Task: estimate the LDA result for a rutile cell of 8 TiO2 formula units in which zirconium replaces 1 of the titanium atoms ((110) film at +2% biaxial strain, space group Cm, the ideal rutile cell's axes a ≤ b) (remark: not checked against measurements; for one orientation of the dopants; its symmetry isn't settled).
Answer: lattice constant a 4.611 Å, lattice constant b 4.611 Å, lattice constant c 3.019 Å, volume per formula unit 32.07 Å³ and largest deviation of a cell angle from 90° 2.3 degrees